formula; symmetry; theory; remark; magnetic moment [μB per atom]
NiTe2; Pa-3; DFT-r2SCAN; -; 0.00
Ba2O10; C2/m; r2SCAN+rVV10; the magnetic order is undecided; 0.25
O3TiZr2; P-62m; DFT-r2SCAN; -; 0.00
CuNbO3; C2/m; r2SCAN+rVV10; -; 0.00
MoO3; P6_3; DFT-r2SCAN; -; 0.00
Cs2Be17FeHf18Te18; C2; r2SCAN+rVV10; the magnetic order is undecided; 0.00
Li2Mg3Al2Te2Se5; P-3m1; r2SCAN+rVV10; -; 0.00
Mo2Nb3O14Rb; R-3m; DFT-HSE06; -; 0.00